Calculated properties

r²SCAN+rVV10 run on rhombohedral RbYS2 (11-20) deposited on cubic SrTiO3 (100) finished: separation work = 0.953 J/m2, shortest interatomic distance across the interface = 2.25 angstrom, interfacial dipole energy = -0.403 eV
r²SCAN+rVV10 with HSE06 band edges run on orthorhombic Cu2GeTe3 (101) on a cubic HfO2 (111) substrate (remark: this method failed a lab check: a barrier's change between two metals on one substrate) finished: electron barrier height = 1.95 eV, hole barrier height = 3.48 eV
r²SCAN+rVV10 run on HfO2 (010) [Pbca] deposited on rhombohedral GaF3 (01-12) finished: separation work = 2.02 J/m2, shortest interatomic distance across the interface = 1.88 angstrom, interfacial dipole energy = -2.47 eV
r²SCAN+rVV10 run on hexagonal Si3N4 (10-10) deposited on SnSe (010) [Cmcm] finished: separation work = 1.25 J/m2, shortest interatomic distance across the interface = 2.23 angstrom, interfacial dipole energy = 2.43 eV
r²SCAN+rVV10 run on SnS2 on PtTeS finished: E_b = 13.6 meV Å⁻², interlayer distance = 3.30 angstrom, interface dipole potential step = -0.130 eV
r²SCAN+rVV10 run on cubic Al (111) deposited on monoclinic ScNbO4 (110) (remark: this method failed a lab check: work of separation) finished: separation work = 0.867 J/m2
r²SCAN+rVV10 with HSE06 band edges run on cubic Au (111) on an orthorhombic Cu2CdSiSe4 (010) substrate (remark: this method failed a lab check: a barrier's change between two metals on one substrate) finished: electron barrier height = 0.650 eV, hole barrier height = 0.924 eV
r²SCAN+rVV10 run on BaWO4 (101) (scheelite structure)–Cr (110) interface finished: interfacial distance = 1.44 angstrom
HSE06 with spin–orbit coupling run on InP/In0.3125Ga0.6875As on InP(001) finished: barrier height for electrons going from InP to In0.3125Ga0.6875As = -0.281 eV, barrier height for holes going from InP to In0.3125Ga0.6875As = -0.515 eV, calculated energy gap of InP = 1.38 eV, calculated energy gap of In0.3125Ga0.6875As = 0.589 eV
derived from HSE06 and from an estimate of the branch point (r²SCAN+rVV10) run on Ba3Sn2S7 (space group P21/c) finished: E_BP − E_CBM (shifted) = -1.492 eV
r²SCAN+rVV10 run on cubic SiGe (110) deposited on cubic SrS (100) finished: separation work = 0.478 J/m2, shortest interatomic distance across the interface = 2.28 angstrom, interfacial dipole energy = 2.00 eV
r²SCAN+rVV10 run on orthorhombic Rh2S3 (001) deposited on tetragonal MnF2 (100) finished: separation work = 0.824 J/m2, shortest interatomic distance across the interface = 2.26 angstrom, interfacial dipole energy = 0.292 eV